First-principles data

Crystal	Case	Functional	Remark	²H quadrupole coupling constant C_Q [MHz]	Asymmetry parameter of the nuclear quadrupole interaction
amorphous InGaZnO4 (cooled at 270 K/ps)	H atom (of a hydroxyl; nearest O at 0.970 and 2.08 Å; its O has In at 2.14 Å (which has 6 O), In at 2.45 Å (6 O)) at interstitial H (charge -1; as a hydroxyl; nearest metals Zn at 2.5 Å, In at 2.7 Å, Ga at 2.9 Å, In at 3.0 Å and In at 3.0 Å)	r2SCAN	such values missed their lab check, which had only other elements; a learned potential made the glass; it may ionize in a larger cell; metals trap two of the electrons, and in HSE06 such forms are almost never as stable as charge +1	0.281	0.03
amorphous mixed oxide of indium, gallium and zinc in the atomic proportions 2:1:1	H atom (of a hydroxyl; nearest O at 0.987 and 1.84 Å; its O has In at 2.27 Å (which has 6 O), In at 2.27 Å (5 O), In at 2.40 Å (5 O)) at an O vacancy holding two H (charge +2; as one H on metal and a hydroxyl; the missing O was bonded to 3 In; nearest metals In at 1.9 Å, In at 2.1 Å, In at 2.3 Å, In at 3.1 Å and Ga at 3.3 Å)	r2SCAN	such values missed their lab check, which had only other elements; a learned potential made the glass	0.226	0.07